formula & symmetry & theory & remark & net magnetic moment [μB per atom] \\
\hline
MgNi6CuN2 & Fm-3m & DFT-r2SCAN & the magnetic order is undecided & 0.10 \\